DFT results

- MgCp2 adsorbed on hydroxylated hexagonal La2O3(0001), with 10.0 OH per nm², coverage 0.83 per nm², intact: r²SCAN+rVV10 (remark: partly dissociated, with a bond stretched by over 18%; one of several forms of this termination; the surface is metastable, as it has a lower form; a bond of the surface opens) shortest Mg_ads–O_surf bond distance 2.00 Å, largest change in magnesium-carbon bond length on adsorption 1.121 Å, maximum adsorption-induced C–C bond length change -0.017 Å